Calculated properties

formula  system  method  remark  result
low-density a-InGaZnO4 (ρ = 5.53 g/cm³)  In atom (with a share of the trapped electrons; neighbours O at 2.07, 2.10, 2.13 and 2.15 Å; nearest metal In at 3.05 Å; 4.56 Å from the defect) at interstitial H (charge -1; as a hydroxyl; nearest metals Ga at 2.4 Å, Ga at 2.5 Å, Zn at 2.5 Å, Zn at 2.7 Å and In at 2.9 Å)  r2SCAN meta-GGA  not checked against measurements; a learned potential made the glass; metals trap two of the electrons, and in HSE06 such forms are almost never as stable as charge +1; includes a lasting rearrangement of the glass; without the cell's charged background, about 0.2 eV higher per unit of positive charge; with the core hole its sign may differ  In 1s XPS binding energy shift (initial-state approximation) referenced to the mean of all In sites in the defect-free film 0.28 eV; initial-state In 1s core-level binding energy shift relative to the same atom in the defect-free structure 0.63 eV
one CO molecule on free-standing graphene with a six-atom hole (one ring) whose 6 rim atoms are replaced by N  -  RPBE-D3(0) on r2SCAN+rVV10 geometries  r2SCAN+rVV10 missed its lab check on the few such cases measured; partly strain, at r2SCAN+rVV10's lattice constant  ΔE_TS for permeation (vs. free gas) 0.347 eV; ΔE‡ for passage through the sheet from the physisorption well 0.54 eV
cyclo[CH(SiI3)CHCHCHCH](a) → Cp(a) + SiI3(a) step on a NiSi(111) slab with mixed Ni–Si termination  -  harmonic transition-state theory on rev-vdW-DF2  this method missed its lab check on barriers  200 °C forward rate constant, log10(k/s⁻¹) 7.1; 300 °C forward rate constant, log10(k/s⁻¹) 8.2; 400 °C forward rate constant, log10(k/s⁻¹) 8.9; 300 °C reverse rate constant per site at unit coverages, log10(k/s⁻¹) -2.5; log10 of the probability of reaction per surface impingement from the gas at 300 °C 0.0
amorphous Si3N4 with 4.3×10¹⁴ cm⁻² NH2 and 4.3×10¹⁴ cm⁻² NH  RuO4 adsorbed on a full inhibitor layer of CF3COOH (bound by CF3COOH + NH2* → C2O2F3* + NH3; 3.4 per nm²), surface cell area 1.16 nm²  transition-state theory on HSE06-D3(BJ)//r2SCAN+rVV10  not checked against measurements; one patch of a glass that a learned potential made; the slab has a lower form; with estimated vibrations  E_a(molecular desorption, 250 °C) in the Arrhenius rate law 0.39 eV; common logarithm of k_des in s⁻¹ for the molecularly adsorbed species leaving intact at 150 °C 10.7; common logarithm of k_des in s⁻¹ for the molecularly adsorbed species leaving intact at 250 °C 11.6; common logarithm of k_des in s⁻¹ for the molecularly adsorbed species leaving intact at 350 °C 12.2